r²SCAN gives LaMgSn in P4/nmm, tetragonal a resistivity times mean free path, ρλ (along c) of 31.77 10⁻¹⁶ Ω m². r²SCAN predicts that LuNi2P2 in P-3m1 has a resistivity times mean free path, ρλ (along c) of 14.04 10⁻¹⁶ Ω m².